{"formula": "CsO₂RbZn", "sg": "C2/m", "xc": "r2SCAN meta-GGA", "net magnetic moment μ [μB per atom]": 0.00}
{"formula": "Lu3In5", "sg": "Cmcm", "xc": "DFT (PBE)", "net magnetic moment μ [μB per atom]": 0.00}